{"compound": "CeTi2O6", "space_group": "P-31m", "system": "neutral F interstitial, 27-atom cell", "method": "DFT-PBEsol", "M_tot per cell [μ_B]": 1, "maximum local spin moment [μ_B]": 0.431}
{"compound": "BaBiO₃", "space_group": "R3, #146", "system": "lead-for-bismuth substitution (site 2 of 2), 1 in 8", "method": "DFT (r2SCAN)", "M_tot per cell [μ_B]": 1, "maximum local spin moment [μ_B]": 0.079}
{"compound": "Ba2GeAs2", "space_group": "P21/c", "system": "In substituting for Ge, 1 in 8", "method": "N12", "M_tot per cell [μ_B]": 0.929, "maximum local spin moment [μ_B]": 0.068}
{"compound": "ilmenite-type MgGeO₃", "space_group": "R3̄, #148", "system": "ruthenium-for-germanium substitution, 12.5% Ru", "method": "rSCAN", "M_tot per cell [μ_B]": 2, "maximum local spin moment [μ_B]": 1.554}
{"compound": "BaSF", "space_group": "C2/m, #12", "system": "cesium-for-barium substitution, 1 in 8", "method": "r2SCAN+D3(BJ)-ATM", "M_tot per cell [μ_B]": 1, "maximum local spin moment [μ_B]": 0.108}
{"compound": "InBiTe", "space_group": "Pnma, #62", "system": "antimony-for-tellurium substitution, 12.5% Sb", "method": "DFT-PBEsol", "remark": "doubtful", "M_tot per cell [μ_B]": 0.328, "maximum local spin moment [μ_B]": 0.051}
{"compound": "Co₂Pt₂Ni₃", "space_group": "R3m, #160", "system": "copper-for-nickel substitution (site 2 of 3), 8.33% Cu", "method": "DFT (r2SCAN)", "remark": "doubtful: differences from other cells or methods may come from unequal k-meshes, smearings or other settings", "M_tot per cell [μ_B]": 24.47}
{"compound": "CsBaIrH₆", "space_group": "F4̄3m, #216", "system": "palladium-for-iridium substitution, 1 in 8", "method": "DFT (r2SCAN)", "M_tot per cell [μ_B]": 1, "maximum local spin moment [μ_B]": 0.196}
{"compound": "Cs2InCrBr6", "space_group": "Fm-3m", "system": "neutral Br vacancy, 30-atom cell", "method": "DFT-PBEsol", "remark": "not the ground state", "M_tot per cell [μ_B]": 10, "maximum local spin moment [μ_B]": 3.509}
{"compound": "MoVS2Se2", "space_group": "P-6m2", "system": "Bi substituting for Mo, 1 in 4", "method": "HSEsol", "M_tot per cell [μ_B]": 8.273, "maximum local spin moment [μ_B]": 1.411}
{"compound": "Cs₄HF₃", "space_group": "Pm3̄m, #221", "system": "neutral hydrogen vacancy, 32-atom cell", "method": "DFT-PBEsol", "M_tot per cell [μ_B]": 1, "maximum local spin moment [μ_B]": 0.022}
{"compound": "SrCuInS3", "space_group": "Cmcm", "system": "N substituting for S (6-fold site), 1 in 18", "method": "DFT (r2SCAN)", "M_tot per cell [μ_B]": 0.990, "maximum local spin moment [μ_B]": 0.139}
{"compound": "AgCoCl₃", "system": "neutral chlorine vacancy (site 1 of 3) in a sheet, 20-atom cell", "method": "r2SCAN+rVV10", "remark": "not the ground state", "M_tot per cell [μ_B]": 11, "maximum local spin moment [μ_B]": 2.552}
{"compound": "Cs₂FeNiC₆N₆", "space_group": "Fm3̄m, #225", "system": "neutral nitrogen antisite on the carbon site, 32-atom cell", "method": "DFT (r2SCAN)", "M_tot per cell [μ_B]": 3, "maximum local spin moment [μ_B]": 1.712}
{"compound": "CaCo₃V₄O₁₂", "space_group": "Im3̄, #204", "system": "neutral cobalt antisite on the vanadium site, 40-atom cell", "method": "hybrid DFT (HSE06)", "remark": "doubtful: the cells may be in different spin or electronic states, so their differences needn't come from the stated change", "M_tot per cell [μ_B]": 12, "maximum local spin moment [μ_B]": 0.939}
{"compound": "MnFeSi4", "space_group": "P4/mmm", "system": "Pb substituting for Si (next to 4 Mn and 1 Si), 1 in 36", "method": "DFT (r2SCAN)", "remark": "doubtful", "M_tot per cell [μ_B]": 9.292}
{"compound": "CsVMo2O8", "space_group": "P-3", "system": "Nb substituting for Mo, 1 in 6", "method": "PBEsol+SOC", "M_tot per cell [μ_B]": 4.999, "maximum local spin moment [μ_B]": 1.372, "maximum absolute m_orb over all atomic sites [μ_B]": 0.044}
{"compound": "Mg4SeTe3", "space_group": "R3m", "system": "Bi substituting for Se, 1 in 4", "method": "mBEEF", "M_tot per cell [μ_B]": 1.001, "maximum local spin moment [μ_B]": 0.312}
{"compound": "SnS₂", "space_group": "I4₁/amd, #141", "system": "rhodium-for-tin substitution, 1 in 8", "method": "WC", "remark": "doubtful", "M_tot per cell [μ_B]": 0.001, "maximum local spin moment [μ_B]": 0.000}
{"compound": "tetragonal rutile SnO₂", "system": "zinc-for-tin substitution, 1 in 8", "method": "LAK", "M_tot per cell [μ_B]": 1.969, "maximum local spin moment [μ_B]": 0.249}
{"compound": "Ag₂InGaO₄", "space_group": "P3̄m1, #164", "system": "phosphorus-for-oxygen substitution (next to 1 Ag and 3 Ga), 1 in 16", "method": "Hartree-Fock", "M_tot per cell [μ_B]": 1, "maximum local spin moment [μ_B]": 0.410}
{"compound": "GaB₄P₄Sb", "space_group": "I4̄, #82", "system": "neutral phosphorus vacancy, 30-atom cell", "method": "DFT-PBEsol", "remark": "doubtful: the moment doesn't fit the electron count, so bands are partly filled on this k-mesh", "M_tot per cell [μ_B]": 0.556, "maximum local spin moment [μ_B]": 0.149}
{"compound": "MgZn₃Si₂O₈", "space_group": "C2, #5", "system": "neutral zinc vacancy (site 1 of 2), 28-atom cell", "method": "DFT-PBEsol", "M_tot per cell [μ_B]": 2, "maximum local spin moment [μ_B]": 0.207}
{"compound": "Ba₂Cu₂Cd₂S₅", "space_group": "C2/m, #12", "system": "nickel-for-copper substitution, 1 in 6", "method": "r2SCAN+rVV10", "M_tot per cell [μ_B]": 1, "maximum local spin moment [μ_B]": 0.808}
{"compound": "SrCuO₆I", "space_group": "P312, #149", "system": "neutral hydrogen interstitial, 27-atom cell", "method": "DFT (r2SCAN)", "remark": "doubtful: two programs disagree under PBEsol", "M_tot per cell [μ_B]": 5, "maximum local spin moment [μ_B]": 1.020}
{"compound": "Ca₃NbN₃", "space_group": "Cmcm, #63", "system": "carbon-for-nitrogen substitution (6-fold site), 1 in 12", "method": "DFT-PBEsol", "remark": "doubtful", "M_tot per cell [μ_B]": 0.333, "maximum local spin moment [μ_B]": 0.057}
{"compound": "Cd7S2Te5", "space_group": "R3m", "system": "neutral Cd vacancy (site 1 of 7), 42-atom cell", "method": "DFT-PBEsol", "remark": "doubtful", "M_tot per cell [μ_B]": 0.273, "maximum local spin moment [μ_B]": 0.058}
{"compound": "NaCl-type CdSe", "system": "gadolinium-for-cadmium substitution, 1 in 16", "method": "HSE03", "M_tot per cell [μ_B]": 7, "maximum local spin moment [μ_B]": 7.002}
{"compound": "Cs₂NaInH₆", "space_group": "Fm3̄m, #225", "system": "strontium-for-cesium substitution, 1 in 8", "method": "DFT (r2SCAN)", "remark": "doubtful", "M_tot per cell [μ_B]": 0.249, "maximum local spin moment [μ_B]": 0.007}
{"compound": "Rb₂CaMgSb₂", "space_group": "P4̄m2, #115", "system": "neutral antimony vacancy, 24-atom cell", "method": "DFT (LDA)", "remark": "doubtful", "M_tot per cell [μ_B]": 0.319, "maximum local spin moment [μ_B]": 0.067}
{"compound": "n = 2 Ruddlesden–Popper Sr₃Ti₂O₇", "system": "bismuth-for-strontium substitution (12-fold site), 1 in 6", "method": "mTASK", "remark": "doubtful: the moment doesn't fit the electron count, so bands are partly filled on this k-mesh", "M_tot per cell [μ_B]": 0.750, "maximum local spin moment [μ_B]": 0.194}
{"compound": "CdIn₂O₄", "space_group": "I4₁/amd, #141", "system": "lithium-for-indium substitution, 1 in 8", "method": "DFT (r2SCAN)", "M_tot per cell [μ_B]": 2, "maximum local spin moment [μ_B]": 0.260}